Within PBEsol, titanium aluminum carbide (TiAlC2) (P4/mmm) is found to have a volumetric mass density of 4.175 g cm⁻³, an average nearest-neighbor distance ⟨dNN⟩ of 2.138 angstrom, an a of 3.023 angstrom, a cell length c of 4.302 angstrom and a mean bond length between the Al site and its 6 nearest neighbours of 2.142 angstrom. Within PBE, the Mn-Fe-Pt compound MnFePt6 (P4/mmm) is found to have a volumetric mass density of 17.69 g cm⁻³, an average nearest-neighbor distance ⟨dNN⟩ of 2.756 angstrom, an a of 5.535 angstrom, a cell length c of 3.927 angstrom and a mean bond length between the Pt site and its 12 nearest neighbours of 2.770 angstrom. Within PBE, titanium bismuth sulfide (TiBi2S6) (Fdd2) is found to have a volumetric mass density of 3.415 g cm⁻³, an average nearest-neighbor distance ⟨dNN⟩ of 2.250 angstrom, an a of 7.353 angstrom, a cell length b of 16.95 angstrom, a cell length c of 20.55 angstrom and a mean bond length between the Bi site and its 4 nearest neighbours of 2.935 angstrom. iridium nickel silicide (IrNi3Si8) (P4/mmm) was studied in PBE, where its volumetric mass density equals 5.897 g cm⁻³, its average nearest-neighbor distance ⟨dNN⟩ equals 2.367 angstrom, its a equals 3.910 angstrom, its cell length c equals 10.92 angstrom and its mean bond length between the Ir site and its 8 nearest neighbours equals 2.454 angstrom. zinc-blende SnC was studied in r2SCAN, where its volumetric mass density equals 6.736 g cm⁻³, its average nearest-neighbor distance ⟨dNN⟩ equals 2.187 angstrom, its a equals 5.052 angstrom and its mean bond length between the Sn site and its 4 nearest neighbours equals 2.187 angstrom. VNbC2 (P-6m2) was studied in PBEsol, where its volumetric mass density equals 5.942 g cm⁻³, its average nearest-neighbor distance ⟨dNN⟩ equals 2.063 angstrom, its a equals 3.573 angstrom, its cell length c equals 4.243 angstrom and its mean bond length between the V site and its 5 nearest neighbours equals 2.086 angstrom. Within PBE+D3(BJ), ordered GeS0.5Se1.5 (P3m1) is found to have a volumetric mass density of 5.323 g cm⁻³, an average nearest-neighbor distance ⟨dNN⟩ of 2.527 angstrom, an a of 3.551 angstrom, a cell length c of 11.83 angstrom and a mean bond length between the Ge site and its 6 nearest neighbours of 2.534 angstrom. Within PBEsol, GaVC2 (R3m) is found to have a volumetric mass density of 4.961 g cm⁻³, an average nearest-neighbor distance ⟨dNN⟩ of 1.906 angstrom and an a of 3.288 angstrom. the Y-Ag compound YAg3 (Fm-3m) was studied in PBE, where its volumetric mass density equals 8.237 g cm⁻³, its average nearest-neighbor distance ⟨dNN⟩ equals 3.000 angstrom, its a equals 6.929 angstrom and its mean bond length between the Ag site and its 8 nearest neighbours equals 3.000 angstrom. GeBi4Te7 (P-3m1) was studied in rev-vdW-DF2, where its volumetric mass density equals 7.476 g cm⁻³, its average nearest-neighbor distance ⟨dNN⟩ equals 3.082 angstrom, its a equals 4.389 angstrom, its cell length c equals 23.98 angstrom and its mean bond length between the Ge site and its 6 nearest neighbours equals 3.024 angstrom. As measured, GeBi4Te7 (P-3m1) has a density of 7.61 g/cm³ (hexagonal) and a = 4.356, c = 23.928 Å (trigonal, XRD). Within r2SCAN, the Cu-Al compound CuAl3 (P4/mmm) is found to have a volumetric mass density of 4.112 g cm⁻³, an average nearest-neighbor distance ⟨dNN⟩ of 2.640 angstrom, an a of 2.769 angstrom, a cell length c of 7.609 angstrom and a mean bond length between the Cu site and its 12 nearest neighbours of 2.654 angstrom. Ni3FeSi4 (R3) was studied in PBEsol, where its volumetric mass density equals 6.545 g cm⁻³, its average nearest-neighbor distance ⟨dNN⟩ equals 2.322 angstrom, its a equals 6.276 angstrom, its cell length c equals 7.683 angstrom and its mean bond length between the Ni site and its 13 nearest neighbours equals 2.540 angstrom. Within PBE, Hf3GeO8 (Cm) is found to have a volumetric mass density of 7.398 g cm⁻³, an average nearest-neighbor distance ⟨dNN⟩ of 1.948 angstrom, an a of 12.88 angstrom, a cell length b of 3.909 angstrom, a cell length c of 6.875 angstrom and a conventional unit-cell parameter β of 107.3 degrees. Ti2MoCN2 (Imm2) was studied in PBEsol, where its volumetric mass density equals 6.649 g cm⁻³, its average nearest-neighbor distance ⟨dNN⟩ equals 2.097 angstrom, its a equals 3.007 angstrom, its cell length b equals 4.243 angstrom, its cell length c equals 9.071 angstrom and its mean bond length between the Mo site and its 6 nearest neighbours equals 2.157 angstrom. AsNbSe4 (Cmmm) was studied in PBE, where its volumetric mass density equals 5.320 g cm⁻³, its average nearest-neighbor distance ⟨dNN⟩ equals 2.594 angstrom, its a equals 8.920 angstrom, its cell length b equals 9.113 angstrom, its cell length c equals 3.715 angstrom and its mean bond length between the As site and its 6 nearest neighbours equals 2.678 angstrom. cobalt nickel oxide (CoNiO2) (P4/mmm) was studied in PBEsol (remark: not the ground state), where its volumetric mass density equals 7.041 g cm⁻³, its average nearest-neighbor distance ⟨dNN⟩ equals 2.046 angstrom, its a equals 2.894 angstrom, its cell length c equals 4.215 angstrom and its mean bond length between the Co site and its 6 nearest neighbours equals 2.067 angstrom. Within PBE, ZrGe3O8 (Pmmm) is found to have a volumetric mass density of 5.652 g cm⁻³, an average nearest-neighbor distance ⟨dNN⟩ of 1.933 angstrom, an a of 2.999 angstrom, a cell length b of 6.511 angstrom, a cell length c of 6.577 angstrom and a mean bond length between the Zr site and its 6 nearest neighbours of 2.055 angstrom. the Sr-Mg-Al compound SrMg4Al (P-6m2) was studied in LDA, where its volumetric mass density equals 2.374 g cm⁻³, its average nearest-neighbor distance ⟨dNN⟩ equals 3.001 angstrom, its a equals 5.775 angstrom, its cell length c equals 10.26 angstrom and its average first-shell bond length around the Al site equals 2.975 angstrom. Within PBEsol, barium tantalum oxide (BaTaO3) (Pm-3m) is found to have a volumetric mass density of 8.934 g cm⁻³, an average nearest-neighbor distance ⟨dNN⟩ of 2.211 angstrom, an a of 4.083 angstrom and a mean bond length between the Ta site and its 6 nearest neighbours of 2.042 angstrom. Within PBE, In3Ga2As2Sb3 (R3m) is found to have a volumetric mass density of 5.290 g cm⁻³, an average nearest-neighbor distance ⟨dNN⟩ of 2.691 angstrom, an a of 4.454 angstrom, a cell length c of 54.76 angstrom and a mean bond length between the Ga site and its 4 nearest neighbours of 2.646 angstrom. Within PBEsol, Nb2CN (Fd-3m) is found to have a volumetric mass density of 8.140 g cm⁻³, an average nearest-neighbor distance ⟨dNN⟩ of 2.190 angstrom and an a of 8.843 angstrom. Within PBEsol, strontium lead sulfide (SrPbS3) (R3m) is found to have a volumetric mass density of 5.480 g cm⁻³, an average nearest-neighbor distance ⟨dNN⟩ of 2.818 angstrom, an a of 4.361 angstrom, a cell length c of 21.58 angstrom and a mean bond length between the Pb site and its 6 nearest neighbours of 3.071 angstrom. MgAl2S2Se2 (C2) was studied in PBEsol, where its volumetric mass density equals 3.058 g cm⁻³, its average nearest-neighbor distance ⟨dNN⟩ equals 2.331 angstrom, its a equals 7.861 angstrom, its cell length b equals 10.33 angstrom, its cell length c equals 5.557 angstrom and its conventional unit-cell parameter β equals 133.7 degrees. L12 ScPt3 (Pm-3m) was studied in PBE, where its volumetric mass density equals 16.27 g cm⁻³, its average nearest-neighbor distance ⟨dNN⟩ equals 2.833 angstrom, its a equals 4.006 angstrom and its mean bond length between the Sc site and its 12 nearest neighbours equals 2.833 angstrom. Experimentally, it has a = 3.958 Å (ordered Cu3Au type). Within r2SCAN, B1 CdTe (uniaxial [110] strain of -0.75%) is found to have a volumetric mass density of 7.095 g cm⁻³, an average nearest-neighbor distance ⟨dNN⟩ of 3.036 angstrom, a distance from cadmium to the closest atom in its first coordination shell of 3.036 angstrom, a maximum distance from Cd to its first-shell neighbors of 3.047 angstrom and an average lateral strain of 0.252 %. Experimentally, unstrained CdTe (F-43m) has a density of 5.8 g/cm³ (approximate, rounded value). antifluorite K2Te ((110) biaxial strain, ε = -0.5%) was studied in PBE, where its volumetric mass density equals 2.458 g cm⁻³, its average nearest-neighbor distance ⟨dNN⟩ equals 3.554 angstrom, its distance from tellurium to the closest atom in its first coordination shell equals 3.554 angstrom, its maximum distance from Te to its first-shell neighbors equals 3.567 angstrom and its strain perpendicular to the (110) plane equals 0.388 %. As measured, unstrained K2Te (fluorite, Fm-3m) has a density of 2.51 g/cm³ (X-ray). Within PBEsol, ordered HgTe0.25Se0.75 (P-43m) ((001) biaxial strain, ε = +2%) is found to have a volumetric mass density of 7.904 g cm⁻³, an average nearest-neighbor distance ⟨dNN⟩ of 2.698 angstrom, a distance from selenium to the closest atom in its first coordination shell of 2.683 angstrom, a maximum distance from Se to its first-shell neighbors of 2.687 angstrom and a strain perpendicular to the (001) plane of -3.041 %. Within PBEsol, ordered W0.5Mo0.5 (R-3m) is found to have a volumetric mass density of 14.98 g cm⁻³, an average nearest-neighbor distance ⟨dNN⟩ of 2.720 angstrom, an a of 8.888 angstrom and a cell length c of 5.440 angstrom. scandium gallium nitride (Sc6GaN7) (Immm) was studied in PBE, where its volumetric mass density equals 4.585 g cm⁻³, its average nearest-neighbor distance ⟨dNN⟩ equals 2.230 angstrom, its a equals 3.175 angstrom, its cell length b equals 4.513 angstrom, its cell length c equals 22.12 angstrom and its mean bond length between the Ga site and its 6 nearest neighbours equals 2.218 angstrom. technetium nitride (TcN) (F-43m) was studied in PBE, where its volumetric mass density equals 7.798 g cm⁻³, its average nearest-neighbor distance ⟨dNN⟩ equals 1.978 angstrom, its a equals 4.568 angstrom and its minimum pair distance r_min around Tc sites equals 1.978 angstrom. Within PBEsol, Cs2Au2Zr2PN3 (Fmm2) is found to have a volumetric mass density of 5.787 g cm⁻³, an average nearest-neighbor distance ⟨dNN⟩ of 2.253 angstrom, an a of 7.133 angstrom, a cell length b of 8.776 angstrom, a cell length c of 16.78 angstrom and a mean bond length between the Cs site and its 2 nearest neighbours of 2.937 angstrom. the Hf-V-W-Mo compound Hf2V2WMo (C2/m) was studied in PBE, where its volumetric mass density equals 11.85 g cm⁻³, its average nearest-neighbor distance ⟨dNN⟩ equals 2.768 angstrom, its a equals 9.031 angstrom, its cell length b equals 5.296 angstrom, its cell length c equals 5.267 angstrom and its conventional unit-cell parameter β equals 124.8 degrees.